Computed values

bare monoclinic ZrO2(-111), F atom (in F3Si; bonded to Si, and to Zr of the surface) of reacted SiF4 (split into F3Si (on O and Zr) and F (on Zr)), coverage 0.75 per nm²
functional: r2SCAN+rVV10
remark: other products may be lower
F–Si bond length: 1.61 angstrom
F–Zr bond length to the surface: 2.46 angstrom
Δz above the uppermost heavy atom of the adsorbate-free surface: 1.0 angstrom

adsorbed CH2NH on Al-terminated θ-CuAl2(001)
functional: optB88-vdW//rev-vdW-DF2
remark: the same calculation in rev-vdW-DF2 missed its lab check on binding energies
free energy of adsorption with harmonic vibrational contributions at 200 °C and 10 Pa: -1.23 eV
free energy of adsorption with harmonic vibrational contributions at 300 °C and 10 Pa: -0.95 eV
free energy of adsorption with harmonic vibrational contributions at 400 °C and 10 Pa: -0.68 eV

the gas-phase dissociative ionization e⁻ + CoCl → Co⁺ + Cl + 2 e⁻
functional: PBE0-D3(BJ)//ωB97X-D3(BJ)
remark: not checked against measurements; the double hybrid and the other functionals disagree
thermodynamic threshold (T = 0 K): 11.50 eV

ordered Hf0.5Zr0.5O2 [Pc], aluminum-for-hafnium substitution (Al_{Hf}), polar orthorhombic phase, Hf and Zr in alternate (001) planes, charge +1, spin 1, about C1 symmetry, nucleus: O with 1 Hf at 2.02 Å, 1 Zr at 2.12 Å and 1 O at 2.26 Å, 2.78 Å from the atom with the most spin
functional: DFT-HSE06
remark: a lower, rearranged state exists
isotropic hyperfine parameter a for ¹⁷O: -21.8 MHz
electron–nuclear dipolar coupling constant T for ¹⁷O (A∥ = A_iso + 2T): -48.4 MHz
CQ(¹⁷O): -10.4 MHz
ηQ: 0.28
integrated spin magnetization in the atom's Voronoi volume: 0.609 electrons
PAW-sphere s spin population of the atom: 0.010 electrons

RuSi [Pm-3m], C bound to the Ru vacancy, C coordination: 2 Si + 3 Ru
functional: RPBE on rescaled r2SCAN geometries
remark: not checked against measurements
ZPE-uncorrected E_bind(C_i–vacancy) with attraction taken as positive: 0.91 eV
C–vacancy binding energy (relative to interstitial C, positive for attraction, with r2SCAN ZPE correction): 0.92 eV

Ge [Fd-3m], one-dimensional strain normal to (110), laterally clamped
functional: DFT-r2SCAN
strain energy at 1.2% tensile strain: 1.6 meV atom⁻¹
strain energy at 3% tensile strain: 9.4 meV atom⁻¹
strain energy at 6% tensile strain: 34.5 meV atom⁻¹
strain energy at 9% tensile strain: 72.4 meV atom⁻¹
strain energy at 12% tensile strain: 119.8 meV atom⁻¹
strain energy at 15% tensile strain: 174.7 meV atom⁻¹

the gas-phase dissociative ionization e⁻ + NiBr → Ni + Br⁺ + 2 e⁻
functional: r2SCAN-D4//ωB97X-D3(BJ)
remark: not checked against measurements; includes a large, rough spin-orbit shift; an electronic state is unsure
thermodynamic threshold (T = 0 K): 15.15 eV

NH2O⁻-induced splitting of Si(OH)2F-OSi(OH)3 (SiO2 model cluster) at its Si–O bond under aqueous conditions, associative pathway, 3 additional explicit waters, etchant concentration 1 mol/L
functional: ωB97M-V/SMD//B3LYP-D4
remark: this method missed its lab check
ΔE_elec of the reactant complex vs. separated reactants: -127.7 kJ/mol
relative electronic energy of TS1 (Si–O formation and H transfer, separated reactants set to zero): -98.5 kJ/mol
electronic energy of the intermediate adduct with respect to the isolated reactants: -136.3 kJ/mol
electronic energy of TS2 (Si-O bond cleavage) relative to the separated reactants: -72.4 kJ/mol
ΔE_elec of the product complex vs. separated reactants: -107.2 kJ/mol

the reaction ring-C6* → chain-C6* on Si-terminated TaSi2(10-12), chain-C6: a chain of bare carbon atoms, ring-C6: a ring of bare carbon atoms
functional: RPBE//rev-vdW-DF2
remark: the surface itself rearranges
ETS − EIS, with the adsorbed reactant as initial state: 0.63 eV

reaction Ru(C6H6)(tmm)* → Ru(tmm)* + C6H6* on Ru(0001), tmm: trimethylenemethane
functional: optB88-vdW//rev-vdW-DF2
remark: this method puts whole depositions too far uphill
reaction energy at infinite separation of the adsorbed species: -2.63 eV

imidazole adsorbed on amorphous Si2N2O with 1.7 NH2, 3.4 OH and 3.4 NH per nm², molecular adsorption, coverage 0.85 nm⁻²
functional: rev-vdW-DF2//r2SCAN+rVV10
remark: not checked against measurements; one small patch, and a learned potential made the glass; the surface is metastable, as it has a lower form
adsorbate binding energy Eb (more negative = stronger binding): -0.79 eV

an isolated pair of neutral Ni and Lu atoms, lowest electronic state found, spin-unrestricted
functional: scalar-relativistic r2SCAN
expectation value of the S² operator with the atoms 1.3 Å apart: 0.88
expectation value of the S² operator with the atoms 1.4 Å apart: 0.76
expectation value of the S² operator with the atoms 1.5 Å apart: 0.76
expectation value of the S² operator with the atoms 1.6 Å apart: 0.77
expectation value of the S² operator with the atoms 1.8 Å apart: 0.77
expectation value of the S² operator with the atoms 2 Å apart: 0.78